According to GGA-PBEsol, MgZnLa₂Al₂ (space group Immm) (remark: without LO-TO splitting) has a highest optical phonon frequency at Γ of 319 cm⁻¹. At the PET-MAD-S 1.6 (machine-learned potential) level, Mg8Pt4Pd2ZnCu (space group P2/m) (remark: without LO-TO splitting) shows a highest optical phonon frequency at Γ of 321 cm⁻¹. At the GGA-PBEsol level, cubic perovskite LaScO₃ (remark: without LO-TO splitting) shows a highest optical phonon frequency at Γ of 658 cm⁻¹. According to PET-OMat-S (machine-learned potential), La3RuGa2Zn3 (space group P-62m) (remark: without LO-TO splitting) has a highest optical phonon frequency at Γ of 161 cm⁻¹. At the PET-MAD-S 1.6+D3(BJ) (machine-learned potential) level, ScAgMo₂O₈ (space group P3̄m1) (remark: without LO-TO splitting) shows a highest optical phonon frequency at Γ of 951 cm⁻¹. According to LDA, CsLi2Br3 (space group P-4m2) (remark: without LO-TO splitting) has a highest optical phonon frequency at Γ of 383 cm⁻¹. At the GGA-PBEsol level, BaGa₂GeO₆ (space group R3̄) (remark: without LO-TO splitting) shows a highest optical phonon frequency at Γ of 610 cm⁻¹. According to PET-OMat-S (machine-learned potential), CaTlSn₄ (space group Immm) (remark: doubtful: it relaxed to a cell whose proportions differ from the given one's by over 8%; without LO-TO splitting) has a highest optical phonon frequency at Γ of 146 cm⁻¹. According to EAM (force field), Pt₇Ni (space group Fm3̄m) (remark: without LO-TO splitting) has a highest optical phonon frequency at Γ of 189 cm⁻¹. According to PET-OMat-S (machine-learned potential), Cr₃NbV₂N₆ (space group P3m1) (remark: without LO-TO splitting) has a highest optical phonon frequency at Γ of 589 cm⁻¹. According to PET-OMat-S (machine-learned potential), TaNbW₄Mo₂ (space group P4̄m2) (remark: without LO-TO splitting) has a highest optical phonon frequency at Γ of 247 cm⁻¹. At the GGA-PBEsol level, Ti₅Fe₄Au (space group P4/mmm) (remark: without LO-TO splitting) shows a highest optical phonon frequency at Γ of 379 cm⁻¹. At the rVV10 level, C14H22Cl2Cu2N4O2 (space group P-1) (at 2 GPa) (remark: without LO-TO splitting) shows a highest optical phonon frequency at Γ of 3195 cm⁻¹. At the HSE level, Ir₄Mg₃Si (space group I4/mmm) (remark: without LO-TO splitting) shows a highest optical phonon frequency at Γ of 406 cm⁻¹. According to PET-OMAD-S (machine-learned potential), YRuZn₄ (space group F4̄3m) (remark: without LO-TO splitting) has a highest optical phonon frequency at Γ of 308 cm⁻¹. At the MACE-MPA-0 (machine-learned potential) level, NbIr2Ni (space group Cmcm) (remark: without LO-TO splitting) shows a highest optical phonon frequency at Γ of 225 cm⁻¹. At the PET-OMat-S (machine-learned potential) level, ScHf2Fe9 (space group R-3m) (remark: without LO-TO splitting) shows a highest optical phonon frequency at Γ of 350 cm⁻¹. At the PET-OMat-S (machine-learned potential) level, Mn₃Si (space group Pm3̄n) (remark: without LO-TO splitting) shows a highest optical phonon frequency at Γ of 389 cm⁻¹. At the GGA-PBEsol level, Mg₂ScTiIr₂Zn₂ (space group P4̄m2) (remark: without LO-TO splitting) shows a highest optical phonon frequency at Γ of 326 cm⁻¹. According to PET-OMat-S (machine-learned potential), Au2Bi3 (space group P63/mmc) (remark: without LO-TO splitting) has a highest optical phonon frequency at Γ of 109 cm⁻¹. According to PET-OMAD-S (machine-learned potential), Cd₂Pb₃SnS₆ (space group P3m1) (remark: without LO-TO splitting) has a highest optical phonon frequency at Γ of 238 cm⁻¹. According to PET-MAD-S 1.6 (machine-learned potential), GaAlB₂P₄ (space group P3m1) (remark: without LO-TO splitting) has a highest optical phonon frequency at Γ of 749 cm⁻¹. At the MACE-MPA-0 (machine-learned potential) level, Cu3BiTe4 (space group P-43m) (remark: without LO-TO splitting) shows a highest optical phonon frequency at Γ of 159 cm⁻¹. At the MACE-MPA-0 (machine-learned potential) level, NiAl₇ (space group I4/mmm) (remark: without LO-TO splitting) shows a highest optical phonon frequency at Γ of 324 cm⁻¹. According to MACE-MPA-0 (machine-learned potential), Ir₅Pd (space group P4/mmm) (remark: without LO-TO splitting) has a highest optical phonon frequency at Γ of 181 cm⁻¹. According to PET-MAD-S 1.6 (machine-learned potential), VTi₅C₆ (space group C2/m) (remark: without LO-TO splitting) has a highest optical phonon frequency at Γ of 709 cm⁻¹. According to GGA-PBEsol, BeHg₃STe₃ (space group Amm2) (remark: without LO-TO splitting) has a highest optical phonon frequency at Γ of 461 cm⁻¹. According to GGA-PBEsol, FeCo₉Pd₂ (space group P3m1) (remark: without LO-TO splitting) has a highest optical phonon frequency at Γ of 294 cm⁻¹. According to EAM (force field), Pt₂FeNi (space group Imm2) (remark: doubtful: it relaxed to a cell whose proportions differ from the given one's by over 8%; without LO-TO splitting) has a highest optical phonon frequency at Γ of 290 cm⁻¹. At the BEEF-vdW level, Co₂AlGe (space group Fm3̄m) (remark: without LO-TO splitting) shows a highest optical phonon frequency at Γ of 319 cm⁻¹. According to GAM, Sr₅PbSe₆ (space group P3̄1m) (remark: without LO-TO splitting) has a highest optical phonon frequency at Γ of 163 cm⁻¹. At the PET-OMAD-S (machine-learned potential) level, Sc4AsTe3 (space group Cmmm) (remark: without LO-TO splitting) shows a highest optical phonon frequency at Γ of 251 cm⁻¹.